Computed values

1. rhombohedral Ni2PdCo (R3m): DFT-PBEsol compression modulus 219 GPa
2. Cu2In2SO3 (Cm): DFT-PBEsol volume per atom 14.5 A^3/atom
3. orthorhombic TiCa2O4 (Pbam): DFT-PBEsol ΔEf -3.16 eV per atom
4. Mg2SnGeO6 (C2/m): DFT-PBEsol volume per atom 10.1 A^3/atom
5. tetragonal Ag2BaSiS4 (I-42m): optB88-vdW highest Γ-point phonon frequency of the simulation cell 488.3 1/cm
6. Ti6NbMo2Ni3 (Cmmm): DFT-r2SCAN mean density of states in a window of roughly ±0.4 eV centred on EF 0.968 states/eV per atom, highest Γ-point phonon frequency of the simulation cell 289.9 1/cm, mixing energy relative to Ti2NbNi and Ti2MoNi in the P4/mmm structure 11.27 meV/atom
7. C49 titanium disilicide, +1.5% uniaxial deformation along [001]: DFT (LDA) mean density of states in a window of roughly ±0.2 eV centred on EF 0.263 states/eV per atom, elastic strain energy 2.665 meV/atom, stress along the uniaxial loading direction (positive for tension) 4.123 GPa
8. hexagonal chromium disilicide, (0001) biaxial strain, ε = -1.5%: DFT (LDA) elastic strain energy 7.938 meV/atom, avg. in-plane stress (+ = tension) -7.633 GPa
9. Mg2SeTe (P3m1), +4.5% shear strain between [0001] and [1-100]: DFT-PBEsol (remark: without LO-TO splitting) highest optical phonon frequency at Γ 292 1/cm
10. orthorhombic GaV (Cmcm), in the unit cell of TaGa: r2SCAN+rVV10 mean density of states in a window of roughly ±0.2 eV centred on EF 0.470 states/eV per atom, mean Fermi speed 2.407 10⁵ m/s
11. monoclinic Sn2MoHfS8 (C2/m), (010) biaxial strain, ε = +0.75%: PET-OMat-S (machine-learned potential) volume per atom 24.0 A^3/atom
12. tetragonal SnCaTe2 (P4/mmm): WC CBM effective mass 0.09 m₀
13. rhombohedral SnAuAg (R-3m): DFT-PBEsol ρ0λ averaged over transport directions 15.14 10⁻¹⁶ Ω m², (ρλ)_ab 12.95 10⁻¹⁶ Ω m², ρ0 × λ (∥ c) 22.88 10⁻¹⁶ Ω m², ΔE (vs. F-43m phase) 5.55 meV/atom, νH 0.395, polycrystalline longitudinal sound velocity 3.114 km/s
14. In2AlGaSe4 (P1): DFT-r2SCAN mean Ga–neighbor distance (4 nearest neighbors) 2.417 angstrom
15. stannite copper manganese tin selenide: CHGNet 0.3.0 (machine-learned potential) volume per atom 24.2 A^3/atom
16. rhombohedral PbSnNaKBr6 (R3): DFT-r2SCAN density 4.028 g/cm³, ⟨dNN⟩ 2.974 angstrom, a-axis length 7.821 angstrom, c lattice constant 20.25 angstrom, mean Pb–neighbor distance (6 nearest neighbors) 3.037 angstrom, mean Sn–neighbor distance (6 nearest neighbors) 2.998 angstrom